First-principles data

formula, symmetry, system, functional, result
Zn8Zr3Sc, P3m1, "neutral Zn-on-Zr antisite (next to 3 Sc, 12 Zn and 1 Zr), simulation box of 36 atoms", r2SCAN, electronic DOS in a window of about ±0.4 eV centered on the Fermi energy 0.739 states/eV per atom
C15 V2Ta, Fd-3m, "Bi replacing Ta, x_Bi = 12.5%", LAK, electronic DOS in a window of about ±0.4 eV centered on the Fermi energy 1.016 states/eV per atom
ordered Ta0.5Nb0.5W, Fm-3m, "neutral W-on-Ta antisite, simulation box of 32 atoms", PBEsol, electronic DOS in a window of about ±0.4 eV centered on the Fermi energy 0.681 states/eV per atom
VTi4C2N3, R3m, "As replacing N (site 3 of 3), 1-in-12 replacement", BLYP, electronic DOS in a window of about ±0.4 eV centered on the Fermi energy 0.398 states/eV per atom
D03 AlCu3, -, "Zr replacing Al, 1-in-8 replacement", MS-PBEl, electronic DOS in a window of about ±0.4 eV centered on the Fermi energy 0.334 states/eV per atom
VW3S7Te, P1, "Ta replacing W (next to 6 S), 1-in-6 replacement", r2SCAN+D3(BJ), electronic DOS in a window of about ±0.4 eV centered on the Fermi energy 0.373 states/eV per atom
pyrite-type iridium dioxide, -, "As replacing O, 1-in-16 replacement", MVS, electronic DOS in a window of about ±0.4 eV centered on the Fermi energy 0.593 states/eV per atom
Sn2Rh2YMg, C2/m, -, BEEF-vdW, electronic DOS in a window of about ±0.4 eV centered on the Fermi energy 0.513 states/eV per atom
Au6Si, P4/mmm, "neutral Au-site vacancy (site 2 of 3), simulation box of 28 atoms", TM, electronic DOS in a window of about ±0.4 eV centered on the Fermi energy 0.330 states/eV per atom
SnAu2BaSb, I-4m2, -, r2SCAN, electronic DOS in a window of about ±0.4 eV centered on the Fermi energy 0.384 states/eV per atom
Ti4Ba3O9, R-3m, "Cs replacing Ba (12-fold site), 1-in-6 replacement", SCAN, electronic DOS in a window of about ±0.4 eV centered on the Fermi energy 0.275 states/eV per atom; degree of spin polarisation around E_F 72.90 %; total spin magnetic moment of the cell 6.993 μB; maximum spin magnetic moment on a single atom 0.819 μB
MoTiSi, Pnma, -, HSE06, electronic DOS in a window of about ±0.4 eV centered on the Fermi energy 0.361 states/eV per atom